Computed values

hexagonal lanthanum oxide in P-3m1, #164, defect pair of an Al-for-La substitution and a Zr-for-La substitution, charge 0, spin 1/2, about Cs symmetry, nucleus: O with 1 Zr at 2.05 Å and 3 La at 2.40 to 2.46 Å, 2.05 Å from the atom with the most spin, mean of 2 alike
functional: HSE
remark: this charge is never the stable one
isotropic hyperfine parameter a for ¹⁷O: -2.50 MHz
anisotropic ¹⁷O hyperfine coupling constant b (A∥ = a + 2b): -4.37 MHz
e²qQ/h for ¹⁷O: -0.57 MHz
electric field gradient asymmetry parameter: 0.08
site spin magnetisation (Voronoi-cell integration): 0.061 electrons
p-orbital spin population in the atom's PAW sphere: 0.013 electrons